Formula  Symmetry  System  Method  Remark  Result  experiment
AlBPSb  P3m1  (0001)-plane biaxial strain: +2%  HSE  -  calculated E_gap 1.36 eV  -
InAl2P3  Imm2  -  M05  -  calculated minimum direct band gap 3.455 eV  -
PdGeSe4  P2/m  -  vdW-DF-cx  -  formation enthalpy -0.24 eV per atom  -
Mg2Cd5STe6  R3m  -  PET-OMat-S (machine-learned potential)  without LO-TO splitting  highest phonon wavenumber at q = 0 (without LO–TO splitting) 342 1/cm  -
AgCuAl2O4  P-6m2  -  PET-OMAD-S (machine-learned potential)  -  elastic modulus C44 26.68 GPa; VRH Poisson's ratio 0.321  -
As2S5  Fdd2  -  HSE  -  calculated E_gap 3.03 eV  As2S5 (amorphous): optical gap = 2.2 eV (optical absorption edge)
Ta2Nb4Mo3W3  I4/mmm  -  HSE  -  formation enthalpy -0.11 eV per atom  -
ZrTa3Nb4  P4/mmm  -  DFT-LDA  doubtful: it includes the strain energy of another functional's geometry  formation enthalpy 0.04 eV per atom  -